Computed values

formula & case & theory & remark & cross section at the 1st of 3 maxima in the O K-edge NEXAFS spectrum [Mb] & σ_peak (O K-edge, 2nd of 3 peaks) [Mb] & O K-edge XANES peak cross-section (peak 3 of 3) [Mb] \\
\hline
low-density a-InGaZnO4 (ρ = 4.75 g/cm³) & O atom (of a hydroxyl; neighbours Ga at 1.81 Å (which has 4 O), Zn at 1.96 Å (4 O); H at 1.034 Å; 1.03 Å from the defect) at interstitial H (charge +1; as a hydroxyl; nearest metals Ga at 2.2 Å, Zn at 2.3 Å, Zn at 2.4 Å, In at 3.1 Å and Ga at 3.1 Å), smeared by 1 eV, energy axis anchored to the peak position measured for ZnO & r2SCAN with half a core hole & not checked against measurements; a learned potential made the glass; includes a lasting rearrangement of the glass & 1.10 & 0.91 & 1.16 \\